Simulation summary

derived from HSE06, and from the study of doping limits (r2SCAN+rVV10, against HSE06's band edges) predicts that MgInAlTe4 [I-4] has a Fermi energy range ΔEF between the two doping limits of 0.90 eV. derived from HSE06, and from the study of doping limits (r2SCAN+rVV10, against HSE06's band edges) gives Mg8ZnSe9 [P3m1] a Fermi energy range ΔEF between the two doping limits of 1.60 eV. derived from HSE06, and from the study of doping limits (r2SCAN+rVV10, against HSE06's band edges) gives Sc(SH)S [R3m] a Fermi energy range ΔEF between the two doping limits of 1.05 eV. derived from HSE06, and from the study of doping limits (r2SCAN, against HSE06's band edges) predicts that Sc4SeS5 [C2/m] has a Fermi energy range ΔEF between the two doping limits of 1.11 eV. derived from HSE06, and from the study of doping limits (r2SCAN+rVV10, against HSE06's band edges) predicts that Li6ZnGeSi2Te2Se8 [P2_1] has a Fermi energy range ΔEF between the two doping limits of 0.37 eV. derived from HSE06, and from the study of doping limits (r2SCAN+rVV10, against HSE06's band edges) predicts that CsCdZn3Ga3Al2Te3Se9 [P1] has a Fermi energy range ΔEF between the two doping limits of 0.52 eV. derived from HSE06, and from the study of doping limits (r2SCAN+rVV10, against HSE06's band edges) gives LiAlSiTeSe3 [P1] a Fermi energy range ΔEF between the two doping limits of 0.97 eV. derived from HSE06, and from the study of doping limits (r2SCAN, against HSE06's band edges) gives Ag4Hg4V3O12(AsO4) [C2] a Fermi energy range ΔEF between the two doping limits of 0.57 eV. derived from HSE06, and from the study of doping limits (r2SCAN, against HSE06's band edges) predicts that Al4SiC4 [Pnnm] has a Fermi energy range ΔEF between the two doping limits of 0.39 eV. derived from HSE06, and from the study of doping limits (r2SCAN, against HSE06's band edges) gives LiAlSi2As4 [P-42c] a Fermi energy range ΔEF between the two doping limits of 0.38 eV. derived from HSE06, and from the study of doping limits (r2SCAN, against HSE06's band edges) predicts that Na8Mg9Al6SiP16 [P1] has a Fermi energy range ΔEF between the two doping limits of 0.53 eV. derived from HSE06, and from the study of doping limits (r2SCAN+rVV10, against HSE06's band edges) gives Cu2HgSnTe2S2 [C2] a Fermi energy range ΔEF between the two doping limits of 0.37 eV. derived from HSE06, and from the study of doping limits (r2SCAN, against HSE06's band edges) predicts that Zn4PS2Cl [I-42m] has a Fermi energy range ΔEF between the two doping limits of 0.47 eV. derived from HSE06, and from the study of doping limits (r2SCAN+rVV10, against HSE06's band edges) gives Na4P2Se6 [C2/m] a Fermi energy range ΔEF between the two doping limits of 1.53 eV. derived from HSE06, and from the study of doping limits (r2SCAN+rVV10, against HSE06's band edges) predicts that RbAgTe [P-1] has a Fermi energy range ΔEF between the two doping limits of 0.95 eV. derived from HSE06, and from the study of doping limits (r2SCAN+rVV10, against HSE06's band edges) gives Mg31HgSe31 [P4mm] a Fermi energy range ΔEF between the two doping limits of 1.01 eV. derived from HSE06, and from the study of doping limits (r2SCAN, against HSE06's band edges) predicts that MgGa3SnP5 [C222_1] has a Fermi energy range ΔEF between the two doping limits of 0.47 eV. derived from HSE06, and from the study of doping limits (r2SCAN, against HSE06's band edges) predicts that ST12 Ge has a Fermi energy range ΔEF between the two doping limits of 1.79 eV. derived from HSE06, and from the study of doping limits (r2SCAN, against HSE06's band edges) gives Mg2PtO4 [Cm] a Fermi energy range ΔEF between the two doping limits of 0.78 eV. derived from HSE06, and from the study of doping limits (r2SCAN, against HSE06's band edges) predicts that Li3CuGa2Al2Ge8N16 [P1] has a Fermi energy range ΔEF between the two doping limits of 0.96 eV. derived from HSE06, and from the study of doping limits (r2SCAN, against HSE06's band edges) gives Na8SrZnW2N8 [C2] a Fermi energy range ΔEF between the two doping limits of 0.57 eV. derived from HSE06, and from the study of doping limits (r2SCAN+rVV10, against HSE06's band edges) predicts that Cu2Al2Si5Se6S4 [C2] has a Fermi energy range ΔEF between the two doping limits of 0.86 eV. derived from HSE06, and from the study of doping limits (r2SCAN, against HSE06's band edges) gives KSrCaNF2 [P3m1] a Fermi energy range ΔEF between the two doping limits of 0.70 eV. derived from HSE06, and from the study of doping limits (r2SCAN+rVV10, against HSE06's band edges) predicts that Al7Sb2Te8 [P1] has a Fermi energy range ΔEF between the two doping limits of 0.61 eV. derived from HSE06, and from the study of doping limits (r2SCAN, against HSE06's band edges) gives InAl2P3 [Cc] a Fermi energy range ΔEF between the two doping limits of 2.90 eV. derived from HSE06, and from the study of doping limits (r2SCAN, against HSE06's band edges) predicts that Mg9HgAl4Se16 [C2] has a Fermi energy range ΔEF between the two doping limits of 1.27 eV. derived from HSE06, and from the study of doping limits (r2SCAN+rVV10, against HSE06's band edges) predicts that Ag5InGa24Se40 [P1] has a Fermi energy range ΔEF between the two doping limits of 0.59 eV. derived from HSE06, and from the study of doping limits (r2SCAN+rVV10, against HSE06's band edges) gives NaLiAl3SbTe4 [P1] a Fermi energy range ΔEF between the two doping limits of 0.75 eV. derived from HSE06, and from the study of doping limits (r2SCAN+rVV10, against HSE06's band edges) predicts that Ga3AsS3 [Cmc2_1] has a Fermi energy range ΔEF between the two doping limits of 1.48 eV. derived from HSE06, and from the study of doping limits (r2SCAN+rVV10, against HSE06's band edges) gives CuAl5Te8 [C2] a Fermi energy range ΔEF between the two doping limits of 0.95 eV. derived from HSE06, and from the study of doping limits (r2SCAN, against HSE06's band edges) predicts that In3AlP4 [P-43m] has a Fermi energy range ΔEF between the two doping limits of 2.61 eV. derived from HSE06, and from the study of doping limits (r2SCAN, against HSE06's band edges) predicts that RbMgAlP2 [P2/c] has a Fermi energy range ΔEF between the two doping limits of 1.37 eV.